the first transition state in the aqueous cleavage of the Ge-N bond of GeF3-NHGe(OH)3 (a cluster model of the oxidised surface of a nitride of Ge) by acid hydrolysis with H3O⁺, 3 further explicit waters, etchant at 1 mol/L, associative path; at this point: Ge-O forms; ωB97M-V/SMD//B3LYP-D4; Ge-N Wiberg bond order (bond to the leaving group): 0.92; intrinsic atomic orbital charge on the central Ge: 1.93 e; intrinsic atomic orbital charge on the leaving N: -1.08 e
the second transition state in the aqueous cleavage of the Ge-N bond of GeF3-NHGe(OH)3 (a cluster model of the oxidised surface of a nitride of Ge) by H3PO4, 3 further explicit waters, etchant at 1 mol/L, associative path; at this point: H transfer; ωB97M-V/SMD//B3LYP-D4; Ge-N Wiberg bond order (bond to the leaving group): 0.68; intrinsic atomic orbital charge on the central Ge: 1.86 e; intrinsic atomic orbital charge on the leaving N: -0.98 e